At the DFT-PBEsol level, Lu1 Ni1 Pb1 (space group P-62m) shows a theoretical density of 12.61 g/cm³ and a N(E$_{F}$) of 0.36 per eV per atom.

According to DFT (r2SCAN), B2 Fe2 Y1 (space group I4/mmm) (no spin) has a bulk modulus K of 126 GPa.

According to DFT (r2SCAN), Ho2 Ni1 Pt6 (space group R-3m) has a mean atomic volume of 17 Å3/atom.

According to r²SCAN+rVV10, 2H-LaBr2 (space group P63/mmc) has a bulk modulus K of 21 GPa.

According to DFT-PBE, Al8 Li4 Y1 (space group I4/mmm) has a mean atomic volume of 17 Å3/atom.

According to r²SCAN+U, Cl6 Mo1 Rb1 V1 (space group P3m1) has a site magnetic moment (max.) of 2.52 μ_B and a μ_0M_s of 0.25 T.

According to DFT (r2SCAN), Cs1 Na5 S3 (space group Amm2) has a mean atomic volume of 24 Å3/atom.

At the DFT (r2SCAN) level, K1 Na2 Sb1 (space group Fm-3m) shows a theoretical density of 2.99 g/cm³ and an atomization energy per atom of 1.98 eV per atom.

According to hybrid DFT (HSE06), Br4 Li1 Lu1 (space group P2/c) has a calculated E$_{g}$ of 5.1 eV.

At the r²SCAN+D3 level, calcium hydroxybromide (space group P6$_{3}$mc) shows a mean atomic volume of 17 Å3/atom.

At the DFT-PBE level, Al1 B2 Lu1 O6 (space group R-3) shows a calculated smallest direct gap of 5.82 eV.

At the r²SCAN+U level, Co2 Fe3 K5 O10 (space group I-42d) shows a mean atomic volume of 15 Å3/atom.

At the DFT (r2SCAN) level, Zr5FeSn2 (space group I4/mcm) shows a magnetic moment of 0.1 μB/atom.

At the hybrid DFT (HSE06) level, Cs2SrPbSn3 (space group Pmn21) shows a calculated smallest direct gap of 1.08 eV.

According to r²SCAN+U, Ni8 O9 (space group C2/m) (remark: the magnetic order is undecided) has a magnetic moment of 0.1 μB/atom.

According to DFT (r2SCAN), Au1 In1 Lu2 (space group Fm-3m) has a shear modulus G of 34 GPa and a Young's modulus of 90 GPa.